Calculated properties

With GGA-PBE, we obtain for Sn3Si4C5Ge2 in Cm a N(E) within ~0.4 eV of EF of 0.210 states/eV per atom.